Simulation summary

Sc2HfGe2 [P4/mbm, #127], (100) surface plane, 10.7 Å thick film / HSEsol / density of states within about 0.2 eV of the Fermi level 0.815 states/eV per atom
Y3RhAl3Sn2 [P-62m], (10-10) surface, 6.2 Å film / GGA-PBEsol / density of states within about 0.2 eV of the Fermi level 0.733 states/eV per atom
Cr2WMoN4 [P-6m2, #187], (11-20) surface plane, 5.6 Å thick film / r²SCAN (remark: doubtful) / density of states within about 0.2 eV of the Fermi level 0.399 states/eV per atom / spin polarisation near the Fermi level 48.32 % / largest spin moment on one atom 2.800 μB
Ti3Ta2Ru4Co [P4mm, #99], (110) surface plane, 6.4 Å thick film / HSE06 / density of states within about 0.2 eV of the Fermi level 0.565 states/eV per atom
Ti3GaO [Cmcm, #63] / LDA / density of states within about 0.2 eV of the Fermi level 0.682 states/eV per atom
SrIr2SnSb [P4/nmm, #129], (100) surface plane, 6.6 Å thick film / GGA-PBEsol / density of states within about 0.2 eV of the Fermi level 0.602 states/eV per atom
Sc4InBiN2 [P-6m2, #187], (11-20) surface plane, 4.9 Å thick film / LDA / density of states within about 0.2 eV of the Fermi level 0.921 states/eV per atom
CaMn2Bi2 [P21/m], (010) surface, 8.1 Å film / GGA-PBEsol (remark: not the ground state) / density of states within about 0.2 eV of the Fermi level 0.781 states/eV per atom / spin polarisation near the Fermi level -17.91 % / largest spin moment on one atom 3.753 μB
K2NiF4-type Sr2RuO4 / HSE06 / density of states within about 0.2 eV of the Fermi level 0.392 states/eV per atom
PtNi4Cu4 [I4/mmm], (110) surface, 10.7 Å film / HSE06 / density of states within about 0.2 eV of the Fermi level 0.500 states/eV per atom
ScPd6Ga2 [C2/m, #12], (110) surface plane, 7.7 Å thick film / r²SCAN / density of states within about 0.2 eV of the Fermi level 0.493 states/eV per atom
Sc4C2F3 [P-3m1, #164] / r²SCAN / density of states within about 0.2 eV of the Fermi level 0.299 states/eV per atom
Au5Ag4Al [P4/mmm, #123] / HSE06 / density of states within about 0.2 eV of the Fermi level 0.237 states/eV per atom
Ag4Cu5 [P-1, #2], (001) surface plane, 5.8 Å thick film / HSE06 (remark: doubtful) / density of states within about 0.2 eV of the Fermi level 0.223 states/eV per atom
BaPd2InGe [P4/nmm, #129], (100) surface plane, 4.5 Å thick film / HSE06 / density of states within about 0.2 eV of the Fermi level 0.370 states/eV per atom
Mn6Co5Ga [Cmmm, #65], (010) surface plane, 6.0 Å thick film / HSE06 / density of states within about 0.2 eV of the Fermi level 0.237 states/eV per atom / largest spin moment on one atom 4.098 μB
Cu2Al [I41/amd, #141], (001) surface plane, 11.1 Å thick film / HSE06 / density of states within about 0.2 eV of the Fermi level 0.215 states/eV per atom
SrRuAgP [P4/nmm], (100) surface, 7.9 Å film / r2SCAN+rVV10 / density of states within about 0.2 eV of the Fermi level 0.586 states/eV per atom
Ti3Cu4Ge2 [P-62m, #189], (10-10) surface plane, 10.6 Å thick film / HISS / density of states within about 0.2 eV of the Fermi level 0.351 states/eV per atom
Te [Pm-3m], (111) surface, 10.9 Å film / GGA-PBEsol / density of states within about 0.2 eV of the Fermi level 0.448 states/eV per atom
WCo5Pt6 [Cmmm], (010) surface, 5.7 Å film / r2SCAN+rVV10 / density of states within about 0.2 eV of the Fermi level 0.749 states/eV per atom / spin polarisation near the Fermi level -48.39 % / largest spin moment on one atom 2.159 μB
SrPtAl2 [R-3m, #166], (11-20) surface plane, 6.5 Å thick film / HSE06 (remark: doubtful) / density of states within about 0.2 eV of the Fermi level 0.638 states/eV per atom
BaRuIrGe2 [I-4m2, #119], (100) surface plane, 17.1 Å thick film / r2SCAN+SOC / density of states within about 0.2 eV of the Fermi level 0.440 states/eV per atom
MnCo4Ni8 [C2/m], (100) surface, 7.8 Å film / GGA-PBEsol / density of states within about 0.2 eV of the Fermi level 1.378 states/eV per atom / spin polarisation near the Fermi level -56.94 % / largest spin moment on one atom 2.976 μB